Calculated properties

crystal & symmetry & system & theory & solution energy of H on the N site [eV] & E$_{sol}$(H_N) at the solubility limit [eV] & volume change per H atom substituting for N [Å³] \\
\hline
Hf$_2$AlN MAX phase & - & dilute H solute & r2SCAN & 0.54 & 1.28 & 1.4 \\
orthorhombic ordered Zr$_{0.25}$Ti$_{0.75}$N & Cmmm & dilute H solute & r2SCAN & -0.32 & 0.13 & -0.1 \\